Computed values

Calculations on a free-standing (111) film of 5 cation layers cut from polar orthorhombic (Pca21) ZrO2 (polar axis c, at +1.5% biaxial strain, with 1 × (OH⁻ added on the positive face and H⁺ added on the negative face) per 47 Å² cell) with r2SCAN+rVV10 (remark: the same calculation in HSE06 missed its lab check; sensitive to the arrangement of H; the k-mesh can miss a band edge) yield an IE from the bulk valence band edge (P⁺ face) of 6.87 eV and an IP (bulk VBM, P⁻ surface) of 6.34 eV.